crystal; space group; system; functional; maximum directional lattice thermal conductivity at 300 K from the Boltzmann transport equation with r2SCAN [W m⁻¹ K⁻¹]; r2SCAN-BTE orientationally averaged lattice thermal conductivity at 300 K in the isotopically pure limit [W m⁻¹ K⁻¹]; τ_4ph⁻¹/τ_tot⁻¹ for heat-carrying modes (r2SCAN-BTE, T = 300 K) [%]; Λ at κ_cum/κL = 0.5 (r2SCAN phonon BTE, 300 K) [nm]; aa component of the lattice thermal conductivity tensor at 300 K (BTE with r2SCAN force constants) [W m⁻¹ K⁻¹]; lattice thermal conductivity along the b axis at 300 K (BTE, r2SCAN) [W m⁻¹ K⁻¹]
SrIr2As2; P3221; temperature: 300; r²SCAN+rVV10; 4.13; 2.81; 3.1; 50.8; 2.14; 2.14
NaCu15Zn8Sn8S32; P-4; temperature: 300; DFT (r2SCAN); 5.98; 5.92; 15.9; 183.6; 5.98; 5.98
NaTaTe2; P63/mmc; temperature: 300; r²SCAN+rVV10; 4.48; 3.74; 7.0; 19.2; 4.48; 4.48
GeWO4; P21/c; temperature: 300; DFT (r2SCAN); 5.61; 4.74; 5.7; 56.8; 3.97; 5.61
ZnTa2O6 (zinc tantalate); R3; temperature: 300; DFT (r2SCAN); 3.37; 2.90; 24.3; 9.5; 2.65; 2.65
ordered Mg0.5Hg0.5Te; R3m; temperature: 300; r²SCAN+rVV10; 1.76; 1.53; 33.9; 16.1; 1.76; 1.76